Task: estimate the RPBE//r2SCAN+rVV10 result for the reaction O-H* + O-Ni(iPr-amd)* → (O)2Ni* + HiPr-amd (later ligand exchange; following O-H* + Ni(iPr-amd)2 → O-Ni(iPr-amd)* + HiPr-amd; the grafted Ni is bonded to one O of the surface; iPr-amd = N,N'-diisopropylacetamidinato) on OH-covered a-SiO2 with 4.1 OH nm⁻² (1.45 nm² cell) (remark: r2SCAN+rVV10 missed its lab check on barriers; may be largely strain; one patch of a glass that a learned potential made).
Answer: activation energy 0.59 eV, energy barrier of the reverse surface reaction, from adsorbed products 0.66 eV and overall barrier height, largest energy difference between any state and a later, higher one, counting desorption 0.95 eV

Task: estimate the PBEsol on HSE06 geometries result for Cd on Zr's site in monoclinic ZrO2 in P21/c (charge -1, spin 1/2, about C1 symmetry, nucleus: Zr with 7 O at 1.99 to 2.32 Å, 4.71 Å from the atom with the most spin) (remark: this charge is never the stable one; the isotropic part lacks core polarization).
Answer: ⁹¹Zr anisotropic hyperfine coupling constant b (A∥ = a + 2b) -1.57 MHz

Q: What does ωB97M-V//ωB97X-D3(BJ) give for an intermediate of the gas-phase ligand exchange Hf(N(CH3)2)4 + BCl3 → Hf(N(CH3)2)3Cl + BCl2N(CH3)2 (singlet, with both the old and the new bonds) (remark: not checked against measurements)?
A: The enthalpy relative to the separated reactants at 298 K is -202.6 kJ mol⁻¹.

Q: What does LAK on r2SCAN geometries give for an O atom (neighbours Ga at 1.85 Å (which has 4 O), In at 2.12 Å (5 O), In at 2.14 Å (5 O); 3.62 Å from the defect) at an O vacancy with one H 2.4 Å away (charge -1; as H on metal; the missing O was bonded to 3 In and 1 Ga; the metals nearest to the vacant site are Ga at 1.4 Å, In at 1.9 Å, In at 2.1 Å, In at 2.5 Å and Ga at 3.4 Å) in amorphous InGaZnO4 (a-InGaZnO4) (remark: such values missed their lab check; a learned potential made the glass; it may ionize in a larger cell; metals trap two of the electrons, and in HSE06 such forms are almost never as stable as charge +1)?
A: The ¹⁷O quadrupolar coupling constant C_Q is 4.11 MHz and the asymmetry η_Q of the quadrupole coupling tensor is 0.39.